amorphous SiO2 with 4.1 OH per nm², reaction O-SiMe2Cl* + H2O → O-SiMe2(OH)* + HCl (co-reactant's ligand exchange; following O-H* + SiMe2Cl2 → O-SiMe2Cl* + HCl; the grafted Si is bonded to one O of the surface), 1.45 nm² cell by HSE06-D3(BJ)//r2SCAN+rVV10 with a CCSD(T) cluster correction (remark: r2SCAN+rVV10 missed its lab check on barriers; one patch of a glass that a learned potential made) => activation barrier (from the adsorbed state) 1.02 eV, transition-state energy (relative to the separated reactants) 0.56 eV, reverse barrier (from the adsorbed products) 0.98 eV